Calculated properties

The reaction OH(surface) + 1/2 F2(g) → F(surface) + 1/2 O2(g) + 1/2 H2(g) on hydroxylated monoclinic ZrO2(001), with 7.5 bridging OH per nm², after replacing 3.7 OH per nm² by F (1.07 nm² cell) was studied in HSE06//r2SCAN+rVV10 (remark: not checked against measurements), where its mean reaction energy (from zero up to this coverage) equals -0.78 eV.